Simulation summary

## magnesium cobalt copper oxide (Mg$_2$CoCuO$_6$) (space group R3, no. 146)
PET-OMat-S (machine-learned potential) results
cell volume per atom: 9.8 Å³ per atom